| formula | space group | system | method | result |
|---|---|---|---|---|
| intermetallic VNi | P21/m | -1.6% strain applied along the [010] axis | DFT (PBEsol) | N(E) within ~0.2 eV of EF 1.218 states/eV per atom; ⟨vF⟩ 2.494 10⁵ m/s; elastic strain energy 2.892 meV per atom; uniaxial stress (tension positive) -5.126 GPa |
| cadmium chloride (CdCl2) | R-3m | - | DFT-LDA | V/N 22.1 Å³ per atom |